Formula, System, Theory, Remark, log10 of the uptake rate ratio of Mo(110) to SiO2 at 150 °C, log10 of the uptake rate ratio of Mo(110) to SiO2 at 250 °C
Mo(110) (clean) vs. a-SiO2 (4.1 OH nm⁻²), "initial uptake of HfCl4 after the inhibitor (dimethylamino)trimethylsilane (100 Pa; a layer with a one-molecule gap in each cell wherever it stays), P_prec = 10 Pa", transition-state theory on rev-vdW-DF2//r2SCAN+rVV10 (no better than guessing on published processes), "this method missed its lab check on sticking probabilities; first steps on ideal surfaces, not a film's selectivity; one patch of a glass that a learned potential made; the slab has a lower form; this approach missed its lab check on selectivity; uptake on Mo(110) may be too high; uptake on SiO2 may be too high", 3.1, 3.4